compound	case	functional	remark	result
H solute at the Σ5(210)[001] STGB in fcc Ir	on an Ir site at a distance of 0.4 Å from the grain boundary plane, 1 solute atom per 0.83 nm² of boundary	r2SCAN	this method missed its lab check; the solute relaxes over 1 Å off that site	segregation energy from an interstitial site in bulk Ir (negative if bound) 0.04 eV
N at the Ir(111)/β-Si$_3$N$_4$(0001) coincidence interface	substituting at the Ir site of greatest compression, areal density one solute per 1.60 nm², 25:3 cell matching, rotation angle 30°, Si$_3$N$_4$ in-plane strains of 3.2% and 3.2%	r2SCAN	not checked against measurements; an idealized interface, with no sites tried inside the Si3N4; the solute relaxes over 1 Å off that site	segregation energy from an interstitial site in bulk Ir (negative if bound) -2.42 eV
C segregant at the N-terminated Ir(111)/WC-type TaN(0001) coincidence interface	solute coverage 1 atom per 1.02 nm², 16:13 coincidence cell, 13.9° rotation, TaN strained 2.7% and 2.7%	RPBE	not checked against measurements; an idealized interface, with no sites tried inside the TaN	segregation energy from an interstitial site in bulk Ir (negative if bound) (most stable site) -1.21 eV
B segregant at the N-terminated Ir(111)/TiN(111) coincidence interface	Ir replaced by a solute atom 0.5 Å from the interface, coverage one solute per 1.02 nm², 16 and 13 surface cells matched, relative rotation 13.9°, TiN strained 0.8% and 0.8%	r2SCAN	not checked against measurements; an idealized interface, with no sites tried inside the TiN; the solute relaxes over 1 Å off that site	segregation energy from an interstitial site in bulk Ir (negative if bound) -1.47 eV
C at the coincidence interface of Ir(111) with bcc Ta(110)	one solute atom per 0.77 nm², matched at 6:5 surface cells, rotated by 19.5°, Ta strained by 0.8% and -1.3%	PBEsol	not checked against measurements; an idealized interface, with no sites tried inside the Ta	segregation energy from an interstitial site in bulk Ir (negative if bound) (most stable site) -2.54 eV